La2ZnHg5Si2 (space group Amm2, no. 38)
functional: AM05
calculated bandgap: 0.00 eV

RuPt2Al4 (space group R-3m, no. 166), +2% [0001] uniaxial strain
functional: GGA-PBEsol
calculated bandgap: 0.00 eV

In2Ga3NAs4 (space group R3m), +1% biaxial strain in the (0001) plane
functional: r2SCAN+rVV10
calculated bandgap: 0.00 eV

NbCdGa2 (space group P4/mmm, no. 123)
functional: PBEsol+DMFT
calculated bandgap: 0.00 eV

BaSrSc4S4Se4 (space group C222)
functional: GGA-PBEsol
calculated bandgap: 1.90 eV

BaCa3S4 (space group Cmmm, no. 65)
functional: r²SCAN
calculated bandgap: 2.59 eV

LaLuCu2O2Se2 (space group P4mm, no. 99), +2% (100) biaxial strain, out-of-plane dimension fixed
functional: GGA-PBEsol
calculated bandgap: 0.83 eV

RbMgH2F (space group P4/mmm)
functional: WC
calculated bandgap: 2.49 eV